1. In2NTi6 (No. 225): PBEsol volume per atom 15.7 Å3/atom